Computed values

crystal	system	functional	remark	result
hydroxylated (-111) surface of monoclinic HfO2 with 2.3 terminal and 2.3 bridging OH groups per nm²	O atom (in H3OSi; bonded to H and Si, and to Hf of the surface) of the adsorbed product of the step O-SiH2(NHtBu)* + H2O → O-SiH2(OH)* + tBuNH2 (earlier: SiH2(NHtBu)2 binds at O-H and loses NHtBu as tBuNH2), coverage 0.76 per nm²	r2SCAN+rVV10	the product may have lower forms	bond length O-H 0.96 Å; bond length O-Si 1.76 Å; bond length O-Hf (to the surface) 2.24 Å; height above the adsorbate-free surface's top heavy atom 0.4 Å
B20 RuSi	Ag_i	HSE06	an unsure finite-size correction; a lower state may be missing; the guest may have taken a host atom's site; a charge may not be stable; this method missed its lab check on levels	zero phonon line (electron capture at charge +1) 0.41 eV; relaxation energy (electron capture at charge +1) 0.05 eV; emission peak if radiative (electron capture at charge +1) 0.36 eV; emission width at 300 K (electron capture at charge +1) 0.12 eV